| compound | case | method | remark | defect-induced band shift relative to the Fermi level in cation plane 7 [eV] | defect-induced band shift relative to the Fermi level in cation plane 8 [eV] |
|---|---|---|---|---|---|
| ferroelectric Pca2_1 Hf<sub>0.5</sub>Zr<sub>0.5</sub>O<sub>2</sub>(001) film sandwiched between Ti-terminated TiN(111) electrodes under short-circuit conditions | 8 cation planes thick, ordered alloy, rock-salt TiN strained to fit the film, abrupt single-domain model, polarization counted from cubic fluorite, polarized from bottom to top, with one O moved from the film's outermost layer into the electrode at the bottom interface, one per 79 Å², neutral cell, planes counted from the interface that the polarization points away from | r²SCAN+rVV10 | not checked against measurements; an electrode reconstructed; the vacancy moved or changed its form; the defect is spread over several sites; the film became distorted at an interface | 0.00 | 0.00 |
| a shorted capacitor of polar (Pca21) Hf0.5Zr0.5O2 (001) between Pt(110) electrodes | 8 cation planes thick, ordered alloy, fcc Pt strained to fit the film, abrupt single-domain model, polarization counted from cubic fluorite, polarized from bottom to top, with one O vacancy in the outermost layer at the top interface, one per 79 Å², neutral cell, planes counted from the interface that the polarization points away from | r²SCAN+rVV10 | not checked against measurements; the electrode is strained by up to 5.7%; an electrode reconstructed | -0.17 | -0.09 |